RPBE on rescaled rev-vdW-DF2 geometries run on NiSi(111) slab with one Ge atom substituted at the Si site 2.5 Å below its Ni/Si-terminated surface, lattice parameters b < a < c (remark: the same calculation in rev-vdW-DF2 missed its lab check on pure metals) finished: substitution energy (Ge taken from solid Ge, Si returned to solid Si) = 0.53 eV, segregation energy (from the like site 4.9 Å deep, negative if this site is favored) = 0.04 eV